Computed values

DFT-LDA gives a Co dopant on a Fe site in TiNbFe₄ (F4̄3m, No. 216) (sublattice concentration 1/16) a density of states within about 0.4 eV of the Fermi level of 1.465 states/eV per atom and a spin polarisation near the Fermi level of -10.80 %.
r2SCAN meta-GGA predicts that WAu₁₉Sn₄ (R3, No. 146) has a density of states within about 0.4 eV of the Fermi level of 0.349 states/eV per atom.
HSE03 predicts that neutral antisite Ti on the W sublattice in Hf₂WTiC₄ (R3m, No. 160) (32 atoms per supercell) has a density of states within about 0.4 eV of the Fermi level of 0.184 states/eV per atom.
HSE06 hybrid DFT gives a Ta dopant on a Ca site in SrCaRh₂Ge₂ (P4mm, No. 99) (sublattice concentration 1/4) a density of states within about 0.4 eV of the Fermi level of 0.374 states/eV per atom.
r2SCAN meta-GGA gives neutral antisite Ga on the Y sublattice in Y₄PdGa₁₂ (Im3̄m, No. 229) (34 atoms per supercell) a density of states within about 0.4 eV of the Fermi level of 0.292 states/eV per atom.
r2SCAN meta-GGA predicts that YScSe₂ (P3̄m1, No. 164) has a density of states within about 0.4 eV of the Fermi level of 0.599 states/eV per atom.
r2SCAN+D3(BJ)-ATM predicts that Ti2NbGe (P21/m) has a density of states within about 0.4 eV of the Fermi level of 0.766 states/eV per atom and an energy of mixing from Ti3Ge and Nb3Ge in the Cmcm structure of 17.01 meV/atom.
GGA-PBEsol gives Y₂Pd₃RhGe₄ (C222, No. 21) (remark: doubtful: it relaxed to a cell whose proportions differ from the given one's by over 8%) a density of states within about 0.4 eV of the Fermi level of 0.488 states/eV per atom.
MS-B86bl gives TaVMo₈Si₆ (C2, No. 5) a density of states within about 0.4 eV of the Fermi level of 0.621 states/eV per atom.
HSE06 hybrid DFT predicts that a Fe dopant on a Ni site in CoNi₂Cu₃Al₆ (Cmmm, No. 65) (sublattice concentration 1/4) has a density of states within about 0.4 eV of the Fermi level of 0.199 states/eV per atom and a spin polarisation near the Fermi level of -13.91 %.
HSE06 hybrid DFT predicts that Ti₂PtPdGa₂ (P6̄m2, No. 187) has a density of states within about 0.4 eV of the Fermi level of 0.478 states/eV per atom.
HSE12+SOC gives a H dopant on a C site (site 1 of 3) in Hf₃Zr₂C₃N₂ (Cm, No. 8) (sublattice concentration 1/9) a density of states within about 0.4 eV of the Fermi level of 0.169 states/eV per atom.
BEEF-vdW predicts that C substituting for N (site 4 of 4) in Hf5TiN6 (P2/m) (1 in 12) has a density of states within about 0.4 eV of the Fermi level of 0.339 states/eV per atom.
r2SCAN meta-GGA gives a neutral missing Sr atom in SrAgCuGe₂ (I4̄m2, No. 119) (25 atoms per supercell) a density of states within about 0.4 eV of the Fermi level of 0.387 states/eV per atom.
HSE06 hybrid DFT predicts that Ge₂BiInTe₅ (P3m1, No. 156) has a density of states within about 0.4 eV of the Fermi level of 0.244 states/eV per atom.
HSE06 hybrid DFT predicts that Ta₁₀Ge₅Si (I422, No. 97) has a density of states within about 0.4 eV of the Fermi level of 0.323 states/eV per atom, a shear modulus (Hill average) of 129.7 GPa, a Young's modulus (Hill average) of 325.5 GPa, an elastic constant C11 of 421.0 GPa, an elastic constant C12 of 114.5 GPa and an elastic constant C13 of 140.3 GPa.